the gas-phase dissociative electron attachment e⁻ + RuEt → Ru⁻ + C2H5 was studied in CCSD(T)//ωB97X-D3(BJ) (remark: not checked against measurements; a species has a lower, rearranged form; an atom's spin-orbit lowering may be too small), where its thermodynamic threshold energy at 0 K equals 1.08 eV.
the reaction GaF(OH)(g) + e⁻ → GaF(g) + OH⁺(g) + 2e⁻ was studied in ωB97M-V//ωB97X-D3(BJ) (remark: not checked against measurements), where its thermodynamic threshold energy at 0 K equals 14.78 eV.
AlCl(g) + e⁻ → Al(g) + Cl⁻(g) was studied in r2SCAN-D4//ωB97X-D3(BJ) (remark: not checked against measurements), where its thermodynamic threshold energy at 0 K equals 1.57 eV.
Within PBE0-D3(BJ)//ωB97X-D3(BJ), the gas-phase dissociative electron attachment e⁻ + WSCl2 → WCl2 + S⁻ (remark: not checked against measurements; a ground state's spin is unsure) is found to have a thermodynamic threshold energy at 0 K of 3.44 eV.
electron-impact ion-pair formation from gas-phase NbO(NH2)3 giving Nb(NH2)3⁺ and O⁻ was studied in ωB97M-V//ωB97X-D3(BJ) (remark: not checked against measurements; a structure keeps a stray imaginary mode), where its thermodynamic threshold energy at 0 K equals 12.13 eV.
the gas-phase dissociative ionization e⁻ + BCl2(NHtBu) → BCl(NHtBu) + Cl⁺ + 2 e⁻ was studied in ωB97M-V//ωB97X-D3(BJ) (remark: not checked against measurements), where its thermodynamic threshold energy at 0 K equals 18.20 eV.
Within PBE0-D3(BJ)//ωB97X-D3(BJ), dissociative electron ionisation of an isolated TaI3 molecule into TaI2⁺, atomic iodine and 2 outgoing electrons (remark: not checked against measurements; includes a large, rough spin-orbit shift; a ground state's spin is unsure) is found to have a thermodynamic threshold energy at 0 K of 10.72 eV.
the gas-phase DEA reaction SnH2F + e⁻ → SnHF + H⁻ was studied in PBE0-D3(BJ)//ωB97X-D3(BJ) (remark: not checked against measurements), where its thermodynamic threshold energy at 0 K equals 0.95 eV.
Within PBE0-D3(BJ)//ωB97X-D3(BJ), the gas-phase dissociative ionization e⁻ + MoO2Cl2(py) → MoOCl2(py)⁺ + O + 2 e⁻ (py: pyridine) (remark: not checked against measurements) is found to have a thermodynamic threshold energy at 0 K of 12.29 eV.
Within PBE0-D3(BJ)//ωB97X-D3(BJ), electron-impact ion-pair formation from gas-phase ReOCl2 giving ReOCl⁺ and Cl⁻ (remark: not checked against measurements) is found to have a thermodynamic threshold energy at 0 K of 9.71 eV.
the gas-phase DEA reaction CrOF3 + e⁻ → CrF3 + O⁻ was studied in PBE0-D3(BJ)//ωB97X-D3(BJ) (remark: not checked against measurements), where its thermodynamic threshold energy at 0 K equals 2.11 eV.
the gas-phase dissociative electron attachment e⁻ + TaO(NH2)2 → TaO(NH2) + NH2⁻ was studied in r2SCAN-D4//ωB97X-D3(BJ) (remark: not checked against measurements), where its thermodynamic threshold energy at 0 K equals 4.11 eV.
electron-impact ion-pair formation from gas-phase MoOCl(NH2) giving MoO(NH2)⁺ and Cl⁻ was studied in CCSD(T)//ωB97X-D3(BJ) (remark: not checked against measurements; some of this molecule's thresholds have a large triples correction; a ground state's spin is unsure), where its thermodynamic threshold energy at 0 K equals 8.52 eV.
Within B2GP-PLYP-D3(BJ)//ωB97X-D3(BJ), the gas-phase dissociative ionization e⁻ + CuCp(CNMe) → CuCp + CNMe⁺ + 2 e⁻ (CNMe: methyl isocyanide) (remark: not checked against measurements) is found to have a thermodynamic threshold energy at 0 K of 13.64 eV.
Within ωB97M-V//ωB97X-D3(BJ), the gas-phase dissociative ionization e⁻ + WF5(OSiMe3) → WF5⁺ + OSiMe3 + 2 e⁻ (remark: not checked against measurements) is found to have a thermodynamic threshold energy at 0 K of 13.73 eV.
Within ωB97M-V//ωB97X-D3(BJ), the dissociative attachment of a free electron to ScCl3(C2H4) (gas phase, products ScCl2(C2H4)⁻ and Cl) (remark: not checked against measurements) is found to have a thermodynamic threshold energy at 0 K of 2.53 eV.
the gas-phase dissociative ionization e⁻ + PMe2(NHMe) → PMe(NHMe) + CH3⁺ + 2 e⁻ was studied in r2SCAN-D4//ωB97X-D3(BJ) (remark: not checked against measurements), where its thermodynamic threshold energy at 0 K equals 12.79 eV.
Within r2SCAN-D4//ωB97X-D3(BJ), the reaction Bi(NH2)3(g) + e⁻ → Bi(NH2)2(g) + NH2⁺(g) + 2e⁻ (remark: not checked against measurements) is found to have a thermodynamic threshold energy at 0 K of 13.44 eV.
the gas-phase dissociative ionization e⁻ + In(C5Me5)Me2 → InMe2⁺ + C5Me5 + 2 e⁻ was studied in B2GP-PLYP-D3(BJ)//ωB97X-D3(BJ) (remark: not checked against measurements), where its thermodynamic threshold energy at 0 K equals 8.26 eV.
Within PBE0-D3(BJ)//ωB97X-D3(BJ), the gas-phase dissociative electron attachment e⁻ + Mg(NEt2)(OH) → Mg(NEt2)⁻ + OH (remark: not checked against measurements) is found to have a thermodynamic threshold energy at 0 K of 3.47 eV.
Within PBE0-D3(BJ)//ωB97X-D3(BJ), the gas-phase dissociative ionization e⁻ + AlCl → Al⁺ + Cl + 2 e⁻ (remark: not checked against measurements) is found to have a thermodynamic threshold energy at 0 K of 11.19 eV.
the gas-phase dissociative electron attachment e⁻ + HfF2(NMe2) → HfF2⁻ + NMe2 was studied in CCSD(T)//ωB97X-D3(BJ) (remark: not checked against measurements), where its thermodynamic threshold energy at 0 K equals 3.05 eV.
the gas-phase ion-pair formation e⁻ + YCp → Y⁺ + Cp⁻ + e⁻ was studied in PBE0-D3(BJ)//ωB97X-D3(BJ) (remark: not checked against measurements; a ground state's spin is unsure), where its thermodynamic threshold energy at 0 K equals 8.48 eV.
the gas-phase ion-pair formation e⁻ + GaMe3(NMe3) → GaMe3⁻ + NMe3⁺ + e⁻ was studied in B2GP-PLYP-D3(BJ)//ωB97X-D3(BJ) (remark: not checked against measurements), where its thermodynamic threshold energy at 0 K equals 8.83 eV.
electron-impact ion-pair formation from gas-phase IrF5 giving IrF4⁺ and F⁻ was studied in ωB97M-V//ωB97X-D3(BJ) (remark: not checked against measurements; a ground state's spin is unsure), where its thermodynamic threshold energy at 0 K equals 10.81 eV.
the gas-phase ion-pair formation e⁻ + TaCl5(thf) → TaCl5⁻ + THF⁺ + e⁻ (thf: tetrahydrofuran) was studied in B2GP-PLYP-D3(BJ)//ωB97X-D3(BJ) (remark: not checked against measurements), where its thermodynamic threshold energy at 0 K equals 8.10 eV.
Within PBE0-D3(BJ)//ωB97X-D3(BJ), the gas-phase dissociative ionization e⁻ + Mo(NtBu)H2 → MoH2⁺ (rearranged) + NtBu + 2 e⁻ (remark: not checked against measurements) is found to have a thermodynamic threshold energy at 0 K of 11.38 eV.
Within ωB97M-V//ωB97X-D3(BJ), the gas-phase dissociative electron attachment e⁻ + SiH2(nBu) → SiH(nBu) + H⁻ (remark: not checked against measurements) is found to have a thermodynamic threshold energy at 0 K of 1.95 eV.
the gas-phase dissociative ionization e⁻ + TiCp(NH2) → Ti(NH2) + Cp⁺ + 2 e⁻ was studied in B2GP-PLYP-D3(BJ)//ωB97X-D3(BJ) (remark: not checked against measurements), where its thermodynamic threshold energy at 0 K equals 12.70 eV.
the gas-phase dissociative ionization e⁻ + InMe(O2CH) → InMe + O2CH⁺ (rearranged) + 2 e⁻ was studied in r2SCAN-D4//ωB97X-D3(BJ) (remark: not checked against measurements), where its thermodynamic threshold energy at 0 K equals 10.75 eV.
Within PBE0-D3(BJ)//ωB97X-D3(BJ), the gas-phase ion-pair formation e⁻ + Si(SiH3)F → Si(SiH3)⁺ + F⁻ + e⁻ (remark: not checked against measurements) is found to have a thermodynamic threshold energy at 0 K of 10.32 eV.
Within B2GP-PLYP-D3(BJ)//ωB97X-D3(BJ), the gas-phase ion-pair formation e⁻ + AlMe(OSiH3) → Al(OSiH3)⁺ + CH3⁻ + e⁻ (remark: not checked against measurements) is found to have a thermodynamic threshold energy at 0 K of 10.19 eV.